Simulation summary

According to r2SCAN meta-GGA, an O atom (bonded to 2 In and 1 Zn; 2.86 Å from the defect) at an O vacancy (charge 0; the missing O was bonded to 2 In and 1 Zn; nearest metals In at 1.7 Å, Zn at 2.0 Å, In at 2.2 Å, In at 3.1 Å and Zn at 3.8 Å) in amorphous indium zinc oxide with an atomic In:Zn ratio of 1:1 (remark: not checked against measurements; a learned potential made the glass; with the core hole its sign may differ) has an O 1s XPS binding energy shift (initial-state approximation) referenced to the mean of all O sites in the defect-free film of -0.20 eV and an initial-state O 1s core-level binding energy shift relative to the same atom in the defect-free structure of 0.12 eV.
According to r2SCAN meta-GGA, an O atom (bonded to 2 In and 2 Zn; 3.70 Å from the defect) at an O vacancy holding two H (charge +2; as one H on metal and a hydroxyl; the missing O was bonded to 2 In, 1 Ga and 1 Zn; nearest metals In at 2.0 Å, Zn at 2.1 Å, Ga at 2.3 Å, In at 2.8 Å and Zn at 3.2 Å) in amorphous InGaZnO4 (remark: not checked against measurements; a learned potential made the glass; without the cell's charged background, about 0.2 eV higher per unit of positive charge; with the core hole its sign may differ) has an O 1s XPS binding energy shift (initial-state approximation) referenced to the mean of all O sites in the defect-free film of 0.43 eV and an initial-state O 1s core-level binding energy shift relative to the same atom in the defect-free structure of 0.21 eV.
At the r2SCAN meta-GGA level, an O atom (bonded to 4 In and 1 Ga; to 3 In and 1 Ga without the defect; 3.44 Å from the defect) at interstitial H (charge +1; as a hydroxyl; nearest metals In at 2.5 Å, Zn at 2.6 Å, In at 2.8 Å, In at 2.8 Å and Zn at 2.8 Å) in In-Ga-Zn oxide (amorphous, 3:1:1 metal atomic ratio) (remark: not checked against measurements; a learned potential made the glass; includes a lasting rearrangement of the glass; without the cell's charged background, about 0.2 eV higher per unit of positive charge; with the core hole its sign may differ) shows an O 1s XPS binding energy shift (initial-state approximation) referenced to the mean of all O sites in the defect-free film of -0.01 eV and an initial-state O 1s core-level binding energy shift relative to the same atom in the defect-free structure of 0.13 eV.
At the r2SCAN meta-GGA level, an O atom (of a hydroxyl; neighbours In at 2.19 Å (which has 6 O), In at 2.19 Å (7 O), In at 2.40 Å (6 O); H at 0.971 Å; 0.97 Å from the defect) at interstitial H (charge -1; as a hydroxyl; nearest metals Ga at 2.4 Å, In at 2.4 Å, Zn at 2.6 Å, In at 2.8 Å and In at 3.1 Å) in amorphous In-Ga-Zn oxide (In:Ga:Zn = 10:1:1) (remark: not checked against measurements; a learned potential made the glass; metals trap two of the electrons, and in HSE06 such forms are almost never as stable as charge +1; includes a lasting rearrangement of the glass; without the cell's charged background, about 0.2 eV higher per unit of positive charge; with the core hole its sign may differ) shows an O 1s XPS binding energy shift (initial-state approximation) referenced to the mean of all O sites in the defect-free film of 0.49 eV and an initial-state O 1s core-level binding energy shift relative to the same atom in the defect-free structure of 0.62 eV.